First-principles data

crystal, space group, system, measured, method, remark, vacuum work function [eV]
CoCuO₄, Cmmm, "(100) slab, 12.1 Å thick film", -, DFT (PBEsol), -, 7.49
Y, -, "(0001) film, about 11 Å thick, with Hf for the outermost Y", -, DFT (PBE), -, 3.92
Th2S3-type Ti₂O₃, -, "(100) slab, 7.8 Å thick film", "Ti2O3 (R-3c): work function = 3.9 eV (single crystal, (10-12) face, UHV cleaved)", DFT (PBEsol), -, 4.51
Au, Fm3̄m, "(111) slab, 18.8 Å thick film", "work function = 5.31 eV (fcc, (111) face)", DFT (PBEsol), -, 5.37
rhombohedral V₂O₃, -, "(0001) slab, 9.5 Å thick film", V2O3 (R-3c): work function = 4.9 eV (average for clean surface), PBE+D2, -, 3.25
RbFe₂As₂, I4/mmm, "(101) slab, 10.7 Å thick film", -, DFT (PBEsol), doubtful, 3.93
PdAs₂, C2/c, "(001) slab, 8.0 Å thick film", -, hybrid DFT (HSE06), -, 4.64
PdAu₃, I4/mmm, "(100) slab, 4.1 Å thick film", -, WC, -, 5.43